Computed values

With SCAN, we obtain for monoclinic Ga2Si2S7 (C2/m) a mean electron effective mass of 0.73 m_e.

Calculations on CN2OSe2 (P212121) (at 2 GPa) with r²SCAN+D3(BJ) yield a mean electron effective mass of 0.98 m_e.

With rVV10, we obtain for triclinic Fe2As2N3Br3 (P1) (in the Fe2P2N3Br3 lattice) (remark: doubtful) a mean electron effective mass of 4.03 m_e.

With r²SCAN+rVV10, we obtain for Mo2Se3Te (R3m) a mean electron effective mass of 0.69 m_e.

With GGA-PBEsol, we obtain for orthorhombic ScGeNO2 (Imma) (in the ScTiNO2 lattice) a mean electron effective mass of 1.01 m_e.

Calculations on monoclinic GeC2O4 (C2/c) with r²SCAN+rVV10 (remark: doubtful) yield a mean electron effective mass of 3.49 m_e.

Calculations on InAlN2 (Pca21) with LDA yield a mean electron effective mass of 0.20 m_e.

Calculations on trigonal SrPb2As2 (P-3m1) with r²SCAN yield a mean electron effective mass of 0.29 m_e.

Calculations on trigonal PbNi2Cl6 (P-31m) with GGA-PBEsol (remark: doubtful) yield a mean electron effective mass of 1.83 m_e.

With GGA-PBEsol, we obtain for MnSO4 (Cmcm) (+4.5% shear strain between [010] and [100]) a mean electron effective mass of 1.74 m_e.

With r²SCAN+D3(BJ), we obtain for orthorhombic CH2ClI (Pna21) (pressurized to 2 GPa) a mean electron effective mass of 1.15 m_e.

Calculations on Si2CN4 (Aea2) (+1% uniaxial strain along [010], other dimensions held) with HSE yield a mean electron effective mass of 0.93 m_e.

With TASK, we obtain for monoclinic SiIBr2 (C2/m) (in the GeIBr2 lattice) (remark: doubtful) a mean electron effective mass of 4.90 m_e.

Calculations on trigonal HfZrPtS6 (P3m1) with r²SCAN+D3(BJ) yield a mean electron effective mass of 0.63 m_e.

With HSE, we obtain for monoclinic CdGe2Br6 (C2/m) (in the PbGe2Br6 lattice) a mean electron effective mass of 0.52 m_e.

With optB86b-vdW, we obtain for cubic Xe (xenon) (Fm-3m) (pressurized to 4.5 GPa) a mean electron effective mass of 0.44 m_e.